1. La2TaNbO8 (C2), -2.25% biaxial strain in the (100) plane: PBEsol computed band gap 3.68 eV
2. NbMoAl6 (P4/mmm), -3% uniaxial strain along [001]: WC computed band gap 0.00 eV
3. HgO (P3221): GW (G₀W₀@HSE06) computed band gap 2.60 eV [experiment: HgO (Pnma): band gap 2.2 eV]
4. Ca2PtAu (Amm2): PBEsol computed band gap 0.00 eV
5. In2B2PSb3 (P-4m2): N12 computed band gap 0.00 eV
6. Pb3SSe2 (C2/m), C2/m order: HSE06 computed band gap 0.84 eV
7. HfFeSi (P4/nmm): HISS computed band gap 0.00 eV
8. C2F6Te (P21/m): DD-RSH-CAM computed band gap 5.44 eV
9. In2S3 (Cc): CAM-B3LYP computed band gap 5.37 eV [experiment: In2S3 (β, I41/amd): band gap 2.1 eV (indirect)]
10. Ni3Au2Zn3 (P-4m2): r2SCAN computed band gap 0.00 eV
11. Hf3Mo4 (I4/mmm): vdW-DF computed band gap 0.00 eV
12. CoIn2SiO6 (R3): HSE06 computed band gap 3.01 eV
13. In5Ga3Se8 (P3m1), -1% uniaxial strain along [11-20]: LAK computed band gap 1.30 eV
14. CrInTe4 (P2/m), -1.5% uniaxial strain along [010]: M06-SX computed band gap 0.00 eV
15. TiNi5Cu2 (I4/mmm), +1.6% biaxial strain in the (001) plane, other dimensions held: HSE12 computed band gap 0.00 eV
16. Sn5S2SeTe2 (I4mm): LDA (remark: doubtful: the gap is so narrow that the bands may be crossed or inverted) computed band gap 0.02 eV